| Compound | Space group | Theory | Theoretical absorption threshold measured from the band-gap energy [eV] | Threshold energy for direct absorption of 10 per micrometer [eV] | Direct optical absorption coefficient α at λ = 589 nm [per μm] | Ideal solar cell efficiency η (thickness L = 0.5 μm, direct absorption) [%] |
|---|---|---|---|---|---|---|
| K2AgVSe4 | Fddd, No. 70 | r²SCAN+rVV10 shifted to the HSE06 gap | 0.13 | 2.32 | 1.5 | 20.0 |